DFT results

clean TiN(100) surface, reaction Mo(PhEt)2 → C16H19Mo* + H* (by C-H scission, on the surface's metal atoms; Mo(PhEt)2 = bis(ethylbenzene)molybdenum) at a full inhibitor layer of bis(dimethylamino)dimethylsilane (bound by SiMe2(NMe2)2 → SiC4H12N* + C2H6N*; 1.1 per nm²), A = 1.78 nm² per cell by r2SCAN+rVV10 → Bader charge of the reacting Ti atom at the transition state 1.90 e, Bader charge of the reacting C atom at the transition state -0.28 e, Bader charge of the reacting H atom at the transition state -0.13 e